Computed values

*Si2H6 → *SiH3SiH2 + *H on N(CH3)2*-precovered Mo(110), 4.5 N(CH3)2* nm⁻², 1.12 nm² cell by optB88-vdW//rev-vdW-DF2 (remark: the same calculation in rev-vdW-DF2 missed its lab check on clean surfaces' barriers; the layer rearranges into a higher form than its reference, and a lower one may exist; an adsorbed state may be short-lived; the saddle is mainly another motion than the bond's breaking) → Ea,rev (from separately adsorbed products) 2.52 eV
reaction chd* → cyclo[CH2CHCHCHCHCH]* + H* on Ru(0001) precovered with 9.8 O per nm², 1.02 nm² cell, chd: 1,3-cyclohexadiene by optB88-vdW//rev-vdW-DF2 (remark: the same calculation in rev-vdW-DF2 missed its lab check on clean surfaces' barriers; an adsorbed state may be short-lived) → Ea,rev (from separately adsorbed products) 0.61 eV